{"formula": "wurtzite GaN", "sg": "P63mc", "expt.": "a = 3.189, c = 5.185 Å (300 K), density = 6.15 g/cm³ (wurtzite)", "xc": "GGA-PBE", "lattice constant a [Å]": 3.219, "lattice constant c [Å]": 5.244, "density [g/cm³]": 5.909, "mean distance to the nearest neighbour [Å]": 1.968, "shortest distance between two atoms [Å]": 1.968}
{"formula": "rhombohedral Pb4S3Se", "sg": "R-3m", "xc": "PET-MAD-S 1.6 (machine-learned potential)", "volume [Å³ per atom]": 27.5}
{"formula": "(001)-oriented monoclinic KSbS2 surface", "sg": "C2/c", "case": "11.9 Å thin film", "xc": "r²SCAN", "electron affinity [eV]": 3.28}
{"formula": "InScGaN3", "sg": "Cm", "xc": "MACE-MPA-0 (machine-learned potential)", "remark": "doubtful: the cell and its end members may not have kept one structure", "energy of mixing from InGa2N3 and InSc2N3 in the Cm structure [meV/atom]": 55.02}